Computed values

aqueous equilibrium [SiO(OH)3]⁻ + C6H6O3 ⇌ [Si(C6H5O3)(OH)4]⁻, ligand, in any protonation state: maltolate | ωB97M-V/SMD//B3LYP-D4 with 12 explicit outer waters (remark: not checked against measurements, and ωB97M-V/SMD's mean absolute error on binding constants is 1.8 log units) | log10 of the equilibrium constant at 25 °C: -2.6 | standard Gibbs energy of reaction at 25 °C: 14.6 kJ/mol
the aqueous equilibrium [NbOF4(H2O)]⁻ + HF ⇌ [NbF5(OH)]⁻ + H2O | ωB97M-V/SMD//B3LYP-D4 with no outer waters (remark: not checked against measurements, and ωB97M-V/SMD's mean absolute error on binding constants is 8.1 log units) | log10 of the equilibrium constant at 25 °C: 2.6 | standard Gibbs energy of reaction at 25 °C: -15.1 kJ/mol